Calculated properties

Compound & Case & Functional & Remark & Domain-wall energy per unit length (negative when stripes are favoured) [meV/Å] & Ratio of the peak polar displacement between domain walls to that of the monodomain layer \\
\hline
uncharged 180° domain wall in an NbOI2-type monolayer of NbOClBr (Cl and Br on alternate bridges, with the metals paired across Cl) & started within a pair of chains, two walls per 2 cells & DFT (PBEsol) & not checked against measurements; the wall may be at a saddle, and functionals differ widely & 1.01 & 0.95 \\